Relaxed structures from a DFT study of these cases:
- the reaction Sn(CF3COO)2* + F* + CF3COOH(g) → Sn(CF3COO)3* + HF(g) at a top Sn atom (originally bonded to 6 F) on SnF4(001)
- the reaction Sn(CF3COO)3* + F* → Sn vacancy + SnF(CF3COO)3(g) at a top Sn atom (originally bonded to 6 F) on SnF4(001)
- the reaction Sn* + 4 F* → Sn vacancy + SnF4(g) at a top Sn atom (originally bonded to 6 F) on SnF4(001)
- the reaction Sn* + 4 F* + 3 CF3COOH(g) → Sn vacancy + SnF(CF3COO)3(g) + 3 HF(g) at a top Sn atom (originally bonded to 6 F) on SnF4(001)
- the etch reaction SnF4(s) + 3 CF3COOH(g) → SnF(CF3COO)3(g) + 3 HF(g) of bulk SnF4 (I4/mmm)
- a top Sn atom (originally bonded to 6 F) carrying 2 CF3COO (the surface has 2 F fewer) on SnF4(001)
- a top Sn atom (originally bonded to 6 F) carrying 3 CF3COO (the surface has 3 F fewer) on SnF4(001)

They can include metastable forms and reference structures, such as a clean host or a free molecule. Learned potentials proposed many of the starting structures, and made any amorphous part.

A slab (6 C, 126 F, 6 O and 30 Sn atoms), relaxed in r2SCAN+rVV10 with the first 40 atoms held:
168
Lattice="12.8433 0 0 0.0001 12.8432 0 0 0 30" pbc="T T F"
F 6.421 -0.001 6
F 2.568 1.284 6
F 11.558 2.568 6
F 7.705 3.852 6
F 3.853 5.136 6
F 0 6.421 6
F 8.99 7.705 6
F 5.137 8.99 6
F 1.284 10.274 6
F 10.274 11.558 6
Sn 6.421 -0.001 7.871
F 4.495 0.642 7.851
F 10.916 0.641 7.852
Sn 2.568 1.284 7.872
F 0.641 1.926 7.852
F 7.064 1.926 7.851
Sn 11.558 2.568 7.872
F 3.21 3.21 7.852
F 9.632 3.211 7.852
Sn 7.705 3.852 7.872
F 5.779 4.495 7.852
F 12.201 4.494 7.852
Sn 3.852 5.137 7.872
F 1.926 5.779 7.852
F 8.348 5.779 7.852
Sn -0.001 6.421 7.871
F 4.495 7.063 7.851
F 10.916 7.063 7.852
Sn 8.99 7.705 7.872
F 0.642 8.347 7.852
F 7.063 8.348 7.852
Sn 5.137 8.989 7.872
F 3.21 9.632 7.852
F 9.633 9.632 7.852
Sn 1.284 10.274 7.872
F 5.779 10.916 7.852
F 12.201 10.916 7.852
Sn 10.274 11.558 7.872
F 1.927 12.2 7.852
F 8.348 12.2 7.852
F 2.577 1.281 9.762
F 8.987 1.275 9.783
F 5.137 2.565 9.794
F 11.556 2.564 9.762
F 7.704 3.843 9.762
F 1.282 3.861 9.813
F 3.854 5.141 9.76
F 10.275 5.141 9.808
F 0.001 6.424 9.761
F 6.42 6.431 9.835
F 2.573 7.708 9.835
F 8.988 7.705 9.761
F 5.138 8.999 9.762
F 11.561 8.992 9.829
F 1.285 10.275 9.761
F 7.699 10.274 9.829
F 3.861 11.556 9.816
F 10.263 11.557 9.762
F 6.423 12.841 9.759
F 12.836 12.837 9.809
Sn 0 0 11.699
F 4.541 0.631 11.717
F 10.908 0.622 11.696
Sn 8.991 1.285 11.671
F 0.66 1.922 11.68
F 7.043 1.876 11.703
Sn 5.131 2.576 11.683
F 3.214 3.229 11.686
F 9.636 3.208 11.678
Sn 1.282 3.854 11.704
F 5.774 4.499 11.683
F 12.206 4.509 11.697
Sn 10.275 5.138 11.698
F 1.941 5.778 11.719
F 8.348 5.777 11.703
Sn 6.421 6.42 11.726
F 4.504 7.085 11.733
F 10.91 7.063 11.712
Sn 2.57 7.707 11.726
F 0.642 8.348 11.719
F 7.052 8.348 11.727
Sn 11.559 8.989 11.72
F 3.217 9.633 11.72
F 9.622 9.606 11.708
Sn 7.707 10.268 11.718
F 12.188 10.919 11.715
F 5.793 10.963 11.745
Sn 3.848 11.559 11.705
F 1.924 12.2 11.69
F 8.301 12.215 11.729
F 0.008 0.006 13.586
F 2.62 1.308 13.613
F 8.973 1.297 13.556
F 5.135 2.577 13.569
F 11.648 2.559 13.582
F 7.652 3.802 13.58
F 1.311 3.86 13.591
F 10.27 5.115 13.585
F 6.436 6.404 13.616
F 2.569 7.714 13.613
F 11.535 8.966 13.607
F 7.695 10.271 13.605
F 10.185 11.489 13.643
F 3.852 11.592 13.59
F 3.948 5.19 13.706
F 0.003 6.413 13.676
F 8.94 7.632 13.721
F 5.155 9.085 13.725
F 1.25 10.29 13.668
F 10.916 0.604 15.444
F 6.913 1.737 15.42
F 9.672 3.135 15.403
F 8.207 12.303 15.44
Sn 2.749 1.281 15.499
Sn 11.643 2.498 15.472
Sn 7.696 3.619 15.458
F 12.096 10.911 15.547
Sn 10.112 11.547 15.531
F 4.636 0.603 15.556
F 0.741 1.917 15.573
F 3.289 3.26 15.563
F 12.232 4.455 15.57
Sn 3.927 5.22 15.593
F 8.312 5.586 15.636
F 1.964 5.8 15.59
Sn 0.009 6.412 15.564
F 10.892 7.013 15.595
F 4.537 7.172 15.635
Sn 8.929 7.594 15.607
F 0.622 8.36 15.594
Sn 5.155 9.191 15.611
F 3.173 9.705 15.596
Sn 1.213 10.328 15.557
F 5.814 11.136 15.595
F 1.933 12.244 15.562
F 5.852 4.432 15.702
F 7.039 8.36 15.651
F 9.561 9.571 15.667
Sn 6.556 0.002 16.689
F 11.443 2.498 17.342
F 2.663 1.339 17.381
O 7.966 3.423 17.445
F 0.003 6.388 17.435
F 1.192 10.344 17.428
F 10.231 11.697 17.393
O 8.324 1.187 17.537
F 3.918 5.185 17.463
F 8.931 7.493 17.472
F 5.113 9.178 17.48
O 7.431 11.305 17.69
O 5.678 1.508 17.934
C 8.362 2.327 17.996
O 4.834 12.342 18.038
C 4.89 0.665 18.476
C 7.547 11.443 18.992
F 9.264 9.791 19.117
C 8.907 2.54 19.437
F 9.604 3.668 19.516
F 7.22 9.152 19.463
O 7.249 12.414 19.638
C 4.116 1.099 19.74
F 3.766 2.376 19.663
C 8.094 10.148 19.652
F 9.666 1.522 19.796
F 3.042 0.346 19.92
F 7.851 2.621 20.253
F 4.939 0.94 20.78
F 8.258 10.332 20.954

A slab (6 C, 126 F, 6 O and 30 Sn atoms), relaxed in r2SCAN+rVV10 with the first 40 atoms held:
168
Lattice="12.8433 0 0 0.0001 12.8432 0 0 0 30" pbc="T T F"
F 6.421 -0.001 6
F 2.568 1.284 6
F 11.558 2.568 6
F 7.705 3.852 6
F 3.853 5.136 6
F 0 6.421 6
F 8.99 7.705 6
F 5.137 8.99 6
F 1.284 10.274 6
F 10.274 11.558 6
Sn 6.421 -0.001 7.871
F 4.495 0.642 7.851
F 10.916 0.641 7.852
Sn 2.568 1.284 7.872
F 0.641 1.926 7.852
F 7.064 1.926 7.851
Sn 11.558 2.568 7.872
F 3.21 3.21 7.852
F 9.632 3.211 7.852
Sn 7.705 3.852 7.872
F 5.779 4.495 7.852
F 12.201 4.494 7.852
Sn 3.852 5.137 7.872
F 1.926 5.779 7.852
F 8.348 5.779 7.852
Sn -0.001 6.421 7.871
F 4.495 7.063 7.851
F 10.916 7.063 7.852
Sn 8.99 7.705 7.872
F 0.642 8.347 7.852
F 7.063 8.348 7.852
Sn 5.137 8.989 7.872
F 3.21 9.632 7.852
F 9.633 9.632 7.852
Sn 1.284 10.274 7.872
F 5.779 10.916 7.852
F 12.201 10.916 7.852
Sn 10.274 11.558 7.872
F 1.927 12.2 7.852
F 8.348 12.2 7.852
F 2.576 1.281 9.762
F 8.987 1.273 9.799
F 5.137 2.562 9.783
F 11.556 2.565 9.762
F 7.704 3.843 9.762
F 1.281 3.859 9.806
F 3.856 5.141 9.761
F 10.275 5.139 9.804
F 0 6.424 9.761
F 6.425 6.437 9.82
F 2.576 7.709 9.827
F 8.989 7.705 9.762
F 5.14 8.999 9.762
F 11.554 8.993 9.82
F 1.284 10.275 9.761
F 7.703 10.268 9.844
F 3.861 11.553 9.816
F 10.263 11.557 9.762
F 6.422 12.839 9.759
F 12.836 12.839 9.813
Sn -0.001 0.001 11.704
F 4.539 0.631 11.709
F 10.907 0.622 11.702
Sn 8.991 1.283 11.687
F 0.653 1.924 11.684
F 7.041 1.869 11.704
Sn 5.132 2.575 11.672
F 3.213 3.224 11.679
F 9.635 3.205 11.685
Sn 1.283 3.855 11.697
F 5.777 4.494 11.666
F 12.203 4.498 11.695
Sn 10.275 5.137 11.694
F 1.94 5.778 11.707
F 8.346 5.77 11.7
Sn 6.421 6.418 11.71
F 4.507 7.093 11.72
F 10.912 7.063 11.708
Sn 2.571 7.707 11.717
F 7.049 8.349 11.74
F 0.649 8.356 11.702
Sn 11.563 8.988 11.71
F 3.222 9.634 11.721
F 9.628 9.618 11.726
Sn 7.708 10.265 11.734
F 12.186 10.922 11.714
Sn 3.848 11.559 11.705
F 1.923 12.199 11.691
F 8.299 12.213 11.736
F 5.796 10.964 11.751
F 0.005 0.003 13.591
F 2.606 1.296 13.607
F 8.963 1.282 13.575
F 11.62 2.521 13.615
F 5.127 2.574 13.558
F 7.655 3.758 13.59
F 1.306 3.851 13.584
F 10.277 5.105 13.579
F 6.412 6.375 13.595
F 2.572 7.723 13.604
F 11.573 8.98 13.594
F 7.697 10.291 13.625
F 3.859 11.609 13.59
F 3.915 5.202 13.674
F 0.024 6.418 13.651
F 8.946 7.649 13.694
F 5.165 9.125 13.746
F 1.276 10.31 13.678
F 10.17 11.548 13.667
F 9.671 3.162 15.443
F 4.632 0.639 15.526
F 10.903 0.598 15.547
Sn 2.715 1.302 15.492
F 6.9 1.75 15.453
Sn 11.622 2.507 15.504
F 3.273 3.268 15.522
Sn 7.696 3.665 15.474
F 12.241 4.456 15.545
Sn 0.002 6.417 15.541
F 10.898 6.999 15.537
F 9.709 9.528 15.542
F 0.722 1.907 15.577
F 5.827 4.452 15.64
Sn 3.912 5.227 15.561
F 8.317 5.621 15.552
F 1.953 5.8 15.58
F 4.491 7.183 15.628
Sn 8.938 7.617 15.585
F 6.986 8.189 15.555
F 0.631 8.367 15.584
Sn 5.186 9.166 15.633
F 3.203 9.717 15.613
Sn 1.239 10.326 15.567
F 12.127 10.951 15.563
F 5.797 11.155 15.625
Sn 10.13 11.533 15.555
F 1.955 12.252 15.595
F 8.205 12.306 15.569
Sn 6.455 0.04 16.614
O 7.764 10.02 17.259
F 2.68 1.406 17.375
F 11.498 2.554 17.378
F 3.912 5.17 17.433
F 12.835 6.4 17.412
F 9.006 7.419 17.441
F 1.208 10.336 17.437
F 10.194 11.56 17.431
O 8.458 1.479 17.541
O 7.87 3.655 17.463
F 5.105 9.152 17.502
O 5.695 1.458 17.986
C 8.325 2.577 18.042
O 4.709 12.349 17.956
C 7.782 10.789 18.194
O 7.338 12.007 18.213
C 4.845 0.63 18.467
C 8.677 2.831 19.532
F 9.179 9.355 19.461
C 8.334 10.368 19.583
F 9.417 3.93 19.658
C 4.121 1.026 19.768
F 3.836 2.32 19.782
F 3.018 0.318 19.937
F 9.334 1.797 20.029
F 7.536 2.995 20.213
F 8.948 11.378 20.194
F 7.297 9.978 20.34
F 4.97 0.759 20.772

A slab (6 C, 126 F, 6 O and 30 Sn atoms), relaxed in r2SCAN+rVV10 with the first 40 atoms held:
168
Lattice="12.8433 0 0 0.0001 12.8432 0 0 0 30" pbc="T T F"
F 6.421 -0.001 6
F 2.568 1.284 6
F 11.558 2.568 6
F 7.705 3.852 6
F 3.853 5.136 6
F 0 6.421 6
F 8.99 7.705 6
F 5.137 8.99 6
F 1.284 10.274 6
F 10.274 11.558 6
Sn 6.421 -0.001 7.871
F 4.495 0.642 7.851
F 10.916 0.641 7.852
Sn 2.568 1.284 7.872
F 0.641 1.926 7.852
F 7.064 1.926 7.851
Sn 11.558 2.568 7.872
F 3.21 3.21 7.852
F 9.632 3.211 7.852
Sn 7.705 3.852 7.872
F 5.779 4.495 7.852
F 12.201 4.494 7.852
Sn 3.852 5.137 7.872
F 1.926 5.779 7.852
F 8.348 5.779 7.852
Sn -0.001 6.421 7.871
F 4.495 7.063 7.851
F 10.916 7.063 7.852
Sn 8.99 7.705 7.872
F 0.642 8.347 7.852
F 7.063 8.348 7.852
Sn 5.137 8.989 7.872
F 3.21 9.632 7.852
F 9.633 9.632 7.852
Sn 1.284 10.274 7.872
F 5.779 10.916 7.852
F 12.201 10.916 7.852
Sn 10.274 11.558 7.872
F 1.927 12.2 7.852
F 8.348 12.2 7.852
F 2.575 1.281 9.762
F 8.986 1.268 9.794
F 5.134 2.558 9.781
F 11.556 2.565 9.761
F 7.704 3.844 9.762
F 1.281 3.862 9.808
F 3.855 5.142 9.761
F 10.276 5.141 9.807
F 0 6.426 9.761
F 6.426 6.442 9.818
F 2.581 7.709 9.825
F 8.989 7.707 9.761
F 5.142 9.001 9.762
F 11.551 8.993 9.818
F 1.285 10.276 9.761
F 3.866 11.555 9.822
F 10.264 11.556 9.762
F 6.423 12.839 9.759
F 12.837 12.84 9.813
F 7.704 10.267 9.857
Sn 0 0.002 11.703
F 4.539 0.634 11.716
F 10.906 0.622 11.702
Sn 8.99 1.283 11.682
F 0.652 1.926 11.683
F 7.04 1.871 11.7
Sn 5.131 2.577 11.67
F 3.212 3.227 11.68
F 9.635 3.204 11.676
Sn 1.282 3.857 11.699
F 5.773 4.496 11.652
F 12.204 4.502 11.696
Sn 10.274 5.136 11.697
F 1.939 5.78 11.71
F 8.35 5.78 11.696
Sn 6.422 6.417 11.708
F 4.509 7.096 11.72
F 10.908 7.063 11.714
Sn 2.574 7.708 11.716
F 0.652 8.355 11.693
Sn 11.566 8.987 11.707
F 3.223 9.636 11.721
F 9.631 9.613 11.737
Sn 7.711 10.263 11.747
F 12.188 10.923 11.713
Sn 3.851 11.561 11.711
F 1.926 12.203 11.693
F 8.299 12.211 11.745
F 7.052 8.347 11.75
F 5.801 10.968 11.761
F 0.005 0.01 13.59
F 2.607 1.31 13.615
F 8.957 1.293 13.569
F 11.616 2.534 13.609
F 5.133 2.592 13.556
F 7.655 3.79 13.567
F 1.302 3.855 13.587
F 10.268 5.095 13.582
F 6.407 6.357 13.592
F 2.567 7.728 13.603
F 11.598 8.976 13.59
F 7.707 10.277 13.64
F 3.859 11.614 13.596
F 3.913 5.211 13.68
F 0.01 6.417 13.663
F 8.935 7.64 13.737
F 5.167 9.132 13.733
F 1.285 10.316 13.685
F 10.166 11.547 13.669
F 6.895 1.78 15.449
F 9.645 3.131 15.443
Sn 7.685 3.684 15.45
F 10.897 0.6 15.532
F 4.639 0.672 15.541
Sn 2.725 1.315 15.5
Sn 11.618 2.507 15.498
F 3.272 3.287 15.534
F 6.949 8.112 15.539
F 9.828 9.5 15.516
F 0.718 1.916 15.583
F 12.229 4.457 15.562
Sn 3.902 5.251 15.567
F 8.325 5.614 15.611
F 1.94 5.806 15.585
Sn 12.831 6.427 15.552
F 10.878 6.977 15.564
F 4.46 7.213 15.631
Sn 8.927 7.65 15.63
F 0.623 8.377 15.593
Sn 5.198 9.192 15.62
F 3.214 9.731 15.624
Sn 1.244 10.337 15.574
F 12.14 10.98 15.572
F 5.815 11.175 15.61
Sn 10.128 11.527 15.556
F 1.961 12.263 15.599
F 8.212 12.338 15.561
F 5.828 4.474 15.659
Sn 6.494 0.06 16.649
O 7.852 9.974 17.029
F 2.666 1.418 17.383
F 11.449 2.538 17.371
O 7.884 3.537 17.444
F 3.914 5.194 17.439
F 12.835 6.407 17.424
F 1.218 10.343 17.445
F 10.177 11.591 17.43
F 9.011 7.435 17.484
F 5.166 9.181 17.493
O 8.269 1.31 17.605
O 4.659 12.265 17.897
C 8.297 2.459 18.025
O 5.634 1.373 18.058
C 7.694 10.591 18.067
O 7.242 11.789 18.19
C 4.772 0.515 18.467
F 9.363 9.634 19.429
C 8.061 9.918 19.42
C 8.841 2.729 19.456
F 9.518 3.869 19.504
F 7.372 8.782 19.541
C 4.009 0.838 19.767
F 2.893 0.135 19.854
F 9.614 1.733 19.85
F 3.738 2.132 19.86
F 7.784 2.816 20.276
F 7.785 10.698 20.462
F 4.822 0.494 20.778

A slab (6 C, 126 F, 6 O and 30 Sn atoms), relaxed in r2SCAN+rVV10 with the first 40 atoms held:
168
Lattice="12.8433 0 0 0.0001 12.8432 0 0 0 30" pbc="T T F"
F 6.421 -0.001 6
F 2.568 1.284 6
F 11.558 2.568 6
F 7.705 3.852 6
F 3.853 5.136 6
F 0 6.421 6
F 8.99 7.705 6
F 5.137 8.99 6
F 1.284 10.274 6
F 10.274 11.558 6
Sn 6.421 -0.001 7.871
F 4.495 0.642 7.851
F 10.916 0.641 7.852
Sn 2.568 1.284 7.872
F 0.641 1.926 7.852
F 7.064 1.926 7.851
Sn 11.558 2.568 7.872
F 3.21 3.21 7.852
F 9.632 3.211 7.852
Sn 7.705 3.852 7.872
F 5.779 4.495 7.852
F 12.201 4.494 7.852
Sn 3.852 5.137 7.872
F 1.926 5.779 7.852
F 8.348 5.779 7.852
Sn -0.001 6.421 7.871
F 4.495 7.063 7.851
F 10.916 7.063 7.852
Sn 8.99 7.705 7.872
F 0.642 8.347 7.852
F 7.063 8.348 7.852
Sn 5.137 8.989 7.872
F 3.21 9.632 7.852
F 9.633 9.632 7.852
Sn 1.284 10.274 7.872
F 5.779 10.916 7.852
F 12.201 10.916 7.852
Sn 10.274 11.558 7.872
F 1.927 12.2 7.852
F 8.348 12.2 7.852
F 2.575 1.281 9.762
F 8.986 1.268 9.792
F 5.134 2.558 9.779
F 11.555 2.564 9.762
F 7.704 3.843 9.762
F 1.28 3.861 9.807
F 3.855 5.142 9.761
F 10.276 5.14 9.805
F -0.001 6.425 9.761
F 6.426 6.441 9.816
F 2.579 7.708 9.827
F 8.989 7.706 9.762
F 5.141 9 9.762
F 11.552 8.992 9.819
F 1.285 10.275 9.761
F 3.865 11.554 9.82
F 10.263 11.556 9.762
F 6.423 12.838 9.759
F 12.836 12.839 9.812
F 7.703 10.266 9.853
Sn -0.001 0.001 11.702
F 4.539 0.633 11.714
F 10.906 0.62 11.701
Sn 8.989 1.282 11.68
F 0.651 1.925 11.683
F 7.039 1.869 11.698
Sn 5.131 2.575 11.667
F 3.211 3.225 11.678
F 9.636 3.202 11.676
Sn 1.282 3.855 11.698
F 5.772 4.495 11.652
F 12.204 4.501 11.697
Sn 10.274 5.135 11.695
F 1.938 5.779 11.711
F 8.349 5.778 11.696
Sn 6.422 6.416 11.706
F 4.508 7.095 11.721
F 10.91 7.062 11.714
Sn 2.573 7.707 11.717
F 7.051 8.346 11.749
F 0.65 8.354 11.697
Sn 11.565 8.987 11.709
F 3.222 9.635 11.722
F 9.63 9.612 11.734
Sn 7.71 10.263 11.744
F 12.188 10.921 11.714
Sn 3.85 11.56 11.709
F 1.925 12.201 11.693
F 8.299 12.21 11.742
F 5.799 10.967 11.759
F 0.004 0.007 13.589
F 2.605 1.309 13.611
F 8.957 1.288 13.567
F 11.617 2.53 13.607
F 5.13 2.588 13.554
F 7.656 3.78 13.56
F 1.302 3.854 13.586
F 10.27 5.095 13.581
F 6.41 6.358 13.591
F 2.567 7.726 13.604
F 11.591 8.976 13.592
F 7.705 10.278 13.636
F 3.857 11.613 13.594
F 3.911 5.209 13.675
F 0.011 6.418 13.666
F 8.945 7.639 13.728
F 5.164 9.134 13.734
F 1.281 10.311 13.685
F 10.168 11.541 13.667
F 6.892 1.772 15.438
F 9.648 3.13 15.437
Sn 7.686 3.676 15.443
F 10.898 0.596 15.53
F 4.637 0.666 15.535
Sn 2.722 1.312 15.495
Sn 11.618 2.504 15.496
F 3.272 3.284 15.531
F 6.959 8.132 15.532
F 9.803 9.502 15.528
F 0.718 1.914 15.581
F 5.829 4.466 15.646
F 12.229 4.454 15.561
Sn 3.906 5.247 15.562
F 8.323 5.609 15.589
F 1.943 5.803 15.587
Sn 12.834 6.422 15.555
F 10.881 6.979 15.572
F 4.47 7.207 15.625
Sn 8.928 7.637 15.62
F 0.624 8.373 15.598
Sn 5.198 9.188 15.621
F 3.213 9.728 15.623
Sn 1.244 10.334 15.574
F 12.136 10.969 15.574
F 5.811 11.173 15.61
Sn 10.129 11.525 15.554
F 1.958 12.261 15.595
F 8.211 12.327 15.56
Sn 6.488 0.059 16.638
O 7.832 9.983 17.076
F 2.667 1.415 17.379
F 11.453 2.532 17.369
O 7.879 3.554 17.437
F 3.923 5.189 17.434
F 12.837 6.397 17.427
F 1.222 10.345 17.445
F 10.178 11.591 17.429
F 8.98 7.416 17.474
F 5.156 9.17 17.493
O 8.29 1.332 17.581
O 4.666 12.277 17.902
O 5.639 1.388 18.04
C 8.292 2.473 18.019
C 7.725 10.64 18.093
O 7.257 11.835 18.196
C 4.781 0.533 18.461
F 9.392 9.538 19.351
C 8.799 2.744 19.462
F 9.571 3.824 19.498
C 8.16 10.028 19.454
C 4.023 0.866 19.762
F 3.751 2.16 19.847
F 7.322 9.03 19.754
F 2.91 0.162 19.861
F 9.471 1.701 19.918
F 7.726 2.948 20.238
F 8.132 10.92 20.44
F 4.843 0.531 20.771

A molecule (6 C, 10 F, 6 O and 1 Sn atoms), relaxed in r2SCAN+rVV10:
23
pbc="F F F"
Sn -0.056 0.766 -0.408
F -0.207 2.369 -1.407
O -2.283 0.631 -0.229
C -2.178 1.114 0.92
C -3.42 1.326 1.803
F -4.536 1.223 1.094
F -3.427 0.391 2.76
F -3.378 2.527 2.377
O -1.045 1.41 1.399
O 1.705 1.252 0.746
C 2.461 0.852 -0.186
C 3.984 0.882 0.03
F 4.337 -0.24 0.67
F 4.337 1.927 0.771
F 4.627 0.934 -1.13
O 1.983 0.396 -1.249
O -0.499 -0.813 -1.895
C -0.33 -1.656 -0.99
C -0.481 -3.162 -1.266
F -1.444 -3.659 -0.487
F -0.791 -3.388 -2.535
F 0.667 -3.781 -0.981
O -0.027 -1.3 0.192
